Calculated properties

Sr₂Pt₄Ga₃Sn [P4̄m2], point defect Sn_Pt⁰ (site 3 of 3), 30-atom cell by HISS -> electronic DOS in a window of about ±0.4 eV centered on the Fermi energy 0.320 states/eV per atom
W₆Mo [I4/mmm], (1 0 0) facet, 7.9 Å film by DFT (r2SCAN) (remark: doubtful: the cells may differ in a second way, such as a distortion that only some of them made, so their differences needn't come from the stated change) -> electronic DOS in a window of about ±0.2 eV centered on the Fermi energy 1.002 states/eV per atom
ordered Sc₀.₂In₀.₆Ga₀.₂N [Imm2], (1 0 0) facet, 5.2 Å film by hybrid DFT (HSE06) (remark: doubtful: the cells may differ in a second way, such as a distortion that only some of them made, so their differences needn't come from the stated change) -> calculated min. direct gap 0.866 eV
gamma-indium monoselenide [R3m], point defect Be_Se (site 1 of 2), 1 in 14 by HLE16 -> net μ_spin per cell 2 Bohr magnetons, maximum spin magnetic moment on a single atom 0.385 Bohr magnetons